Calculated properties

[DFT (PBE)] indium aluminum nitride (In2AlN3) (Cmc21): cell length a = 10.29 Å, cell length b = 5.924 Å, unit-cell parameter c = 5.500 Å, theoretical density = 5.914 g/cm³, average nearest-neighbour interatomic distance = 1.998 Å